With MACE-MPA-0 (machine-learned potential), we obtain for Sc2GaN3 in Immm a lowest zone-center optical phonon frequency (negative if imaginary) of 73.28 1/cm. With GGA-PBEsol, we obtain for CdBe3S3Se in R3m, rhombohedral (remark: doubtful) a relative permittivity εr (electronic contribution, averaged over directions) of 6.204 and an orientationally averaged refractive index in the long-wavelength limit of 2.491.